DFT results

RPBE predicts that the jump of one solute Re atom into a neighboring W vacancy in W (Im-3m) (2.74 Å jump with fractional vector 0.5, 0.5, 0.5) (remark: not checked against measurements) has an activation barrier for the jump of 1.75 eV.
PBEsol predicts that the jump of one host Al atom into a neighboring Al vacancy in Ni5Al3 (Cmmm) (3.31 Å jump with fractional vector 0.5, 0.06, 0, from the 4j Al site to an equivalent one, with the a axis shorter than b) (remark: not checked against measurements) has an activation barrier for the jump of 2.68 eV.
PBEsol predicts that the impurity-diffusion jump of one platinum atom into a neighboring silver vacancy in silver (Fm$\bar{3}$m, No. 225) (2.9 Å jump with fractional vector 0, 0.5, 0.5) (remark: not checked against measurements) has an activation barrier for the jump of 1.20 eV.
r²SCAN gives the impurity-diffusion jump of one indium atom into a neighboring aluminum vacancy in aluminum (Fm$\bar{3}$m, No. 225) (2.83 Å jump with fractional vector 0, 0.5, 0.5) (remark: not checked against measurements) an activation barrier for the jump of 0.37 eV.
r²SCAN gives the vacancy-mediated Al self-diffusion jump in rhodium aluminide (Pm$\bar{3}$m, No. 221) (2.98 Å jump with fractional vector 1, 0, 0) (remark: not checked against measurements) an activation barrier for the jump of 2.18 eV.
RPBE gives the jump of one solute Re atom into a neighboring Nb vacancy in Nb (Im-3m) (2.86 Å jump with fractional vector 0.5, 0.5, 0.5) (remark: not checked against measurements) an activation barrier for the jump of 1.34 eV.
r²SCAN predicts that the vacancy-mediated Al self-diffusion jump in platinum dialuminide (Fm$\bar{3}$m, No. 225) (2.95 Å jump with fractional vector 0, 0, 0.5) (remark: not checked against measurements) has an activation barrier for the jump of 1.05 eV.
RPBE predicts that the vacancy-mediated Si self-diffusion jump in pentatungsten trisilicide (I4/mcm, No. 140) (3.33 Å jump with fractional vector -0.16, -0.16, -0.5, from the 8h Si site to an equivalent one) (remark: not checked against measurements) has an activation barrier for the jump of 2.49 eV.
r²SCAN predicts that the impurity-diffusion jump of one manganese atom into a neighboring iridium vacancy in iridium (Fm$\bar{3}$m, No. 225) (2.72 Å jump with fractional vector 0, 0.5, 0.5) (remark: not checked against measurements) has an activation barrier for the jump of 1.14 eV.
r²SCAN gives the impurity-diffusion jump of one tungsten atom into a neighboring tantalum vacancy in tantalum (Im$\bar{3}$m, No. 229) (2.86 Å jump with fractional vector 0.5, 0.5, 0.5) (remark: not checked against measurements) an activation barrier for the jump of 1.09 eV.
PBEsol gives the impurity-diffusion jump of one cobalt atom into a neighboring ruthenium vacancy in ruthenium (P6$_{3}$/mmc, No. 194) (2.7 Å jump with fractional vector 1, 1, 0) (remark: not checked against measurements) an activation barrier for the jump of 1.75 eV.
r²SCAN gives the impurity-diffusion jump of one ruthenium atom into a neighboring gold vacancy in gold (Fm$\bar{3}$m, No. 225) (2.92 Å jump with fractional vector 0, 0.5, 0.5) (remark: not checked against measurements; sensitive to the k-points; not relaxed in its magnetic state; may depend on the cell's size) an activation barrier for the jump of 0.90 eV.